pristine W(110) compared with an amorphous Si₃N₄ surface carrying 4.3 NH₂ and 4.3 NH groups per nm², initial uptake of Mo(CO)6 after the inhibitor trichloro(propyl)silane (100 Pa; a full layer wherever it stays), precursor at 10 Pa
functional: transition-state theory on r2SCAN+rVV10 (no better than guessing on published processes)
remark: this method missed its lab check on sticking probabilities; first steps on ideal surfaces, not a film's selectivity; one patch of a glass that a learned potential made; the slab has a lower form; this approach missed its lab check on selectivity; uptake on Si3N4 may be too low; uptake on W(110) is rough
orders of magnitude by which uptake on W(110) is faster than on Si₃N₄ at 150 °C: 26.5
orders of magnitude by which uptake on W(110) is faster than on Si₃N₄ at 250 °C: 22.3